{"formula": "Mo3B2", "sg": "P4/mbm", "case": "Sc substituting for Mo (6-fold site), on 1 of 18 sublattice sites", "xc": "hybrid DFT (HSE06)", "mean density of states in a window of roughly ±0.4 eV centred on E_F [states/eV per atom]": 0.367}
{"formula": "CdZn2STe2 (11-20)", "sg": "P3m1", "case": "thickness t = 6.4 Å", "xc": "hybrid DFT (HSE06)", "IP [eV]": 5.97}
{"formula": "Ca3PtZn3", "sg": "P-1", "xc": "BEEF-vdW", "mean density of states in a window of roughly ±0.4 eV centred on E_F [states/eV per atom]": 0.607}
{"formula": "Fe2Co3Ge (10-10)", "sg": "P-3m1", "case": "thickness t = 3.4 Å", "xc": "DFT (PBEsol)", "highest spin magnetic moment among all atomic sites [Bohr magnetons]": 2.907}
{"formula": "Ba2TlPCl2 (11-20)", "sg": "P-6m2", "case": "thickness t = 6.7 Å", "xc": "PBE0@PBE", "IP [eV]": 3.41}
{"formula": "hexagonal MnCoGe", "case": "Al substituting for Ge, on 1 of 12 sublattice sites", "xc": "hybrid DFT (HSE06)", "mean density of states in a window of roughly ±0.4 eV centred on E_F [states/eV per atom]": 0.281, "spin polarisation near the Fermi level [%]": -26.79, "net spin magnetic moment per cell [Bohr magnetons]": 56.57, "highest spin magnetic moment among all atomic sites [Bohr magnetons]": 3.912}
{"formula": "GaAl4InP3Sb3", "sg": "Pm", "xc": "hybrid DFT (HSE06)", "calculated bandgap [eV]": 1.00}
{"formula": "Sn2HgS3 (001)", "sg": "I4/mmm", "case": "thickness t = 17.7 Å", "xc": "r2SCAN+SOC", "remark": "doubtful: it includes the strain energy of another functional's geometry", "surface energy per unit area [J/m2]": 0.22}
{"formula": "C49 ZrSi2", "case": "Fe substituting for Si (next to 2 Si and 6 Zr), on 1 of 36 sublattice sites", "xc": "PET-OMat-S (machine-learned potential)", "substitution energy E_sub [eV]": 1.17}
{"formula": "Sr7Bi3O2", "sg": "I4/mmm", "case": "Ba substituting for Sr (site 3 of 3), on 1 of 14 sublattice sites", "xc": "DFT (PBEsol)", "mean density of states in a window of roughly ±0.4 eV centred on E_F [states/eV per atom]": 0.433}
{"formula": "Au3GaSn", "sg": "P2_1/m", "xc": "DFT (PBEsol)", "wavenumber of the lowest-lying optical phonon at the Brillouin zone centre (negative if imaginary) [cm-1]": 17.36}
{"formula": "BaPd5Ga2", "sg": "Immm", "case": "Cd substituting for Pd (9-fold site), on 1 of 20 sublattice sites", "xc": "DFT (r2SCAN)", "mean density of states in a window of roughly ±0.4 eV centred on E_F [states/eV per atom]": 0.350}
{"formula": "TiNi4Al5", "sg": "P4/mmm", "case": "Zn substituting for Ni (site 2 of 2), on 1 of 16 sublattice sites", "xc": "hybrid DFT (HSE06)", "remark": "doubtful: it includes the strain energy of another functional's geometry", "substitution energy E_sub [eV]": 1.52}
{"formula": "Hf6CuGa2", "sg": "P-62m", "case": "Si substituting for Ga, on 1 of 6 sublattice sites", "xc": "hybrid DFT (HSE06)", "mean density of states in a window of roughly ±0.4 eV centred on E_F [states/eV per atom]": 0.606}
{"formula": "Pb2ZrNbO6", "sg": "R3m", "case": "Bi substituting for Pb (site 1 of 2), on 1 of 8 sublattice sites", "xc": "DFT (PBEsol)", "remark": "doubtful: a missing or small moment may come from starting with too little spin, or none", "substitution energy E_sub [eV]": 1.09}
{"formula": "LaY4", "sg": "R-3m", "case": "(10-11) surface, 9.2 Å film", "xc": "DFT (PBEsol)", "mean density of states in a window of roughly ±0.2 eV centred on E_F [states/eV per atom]": 1.936}